Simulation summary

| compound | symmetry | method | volume [Å³ per atom] |
|---|---|---|---|
| InZn2AsO6 | C2/c | r2SCAN meta-GGA | 11 |
| CuNa2Se2 | Cmc2_1 | r2SCAN meta-GGA | 22 |
| Ga2Ag3Ca2 | C2/m | r2SCAN meta-GGA | 21 |
| In4MnCuSe8 | R3m | r2SCAN+rVV10 | 24 |